Calculated properties

When NiRhPt2 (space group Cmmm) is calculated with r2SCAN, the Fermi-level DOS projected onto Ni 3d orbitals (per eV per Ni atom) is 0.88, the Fermi-level DOS projected onto Rh 4d orbitals (per eV per Rh atom) is 1.16 and the Fermi-level DOS projected onto Pt 5d orbitals (per eV per Pt atom) is 0.70.

We ran r2SCAN on SrPt4Bi (space group F-43m) and found that its Fermi-level DOS projected onto Sr 4d orbitals (per eV per Sr atom) is 0.32, its Fermi-level DOS projected onto Pt 5d orbitals (per eV per Pt atom) is 0.56, its Fermi-level DOS projected onto Bi 6s orbitals (per eV per Bi atom) is 0.012 and its Fermi-level DOS projected onto Bi 6p orbitals (per eV per Bi atom) is 1.42.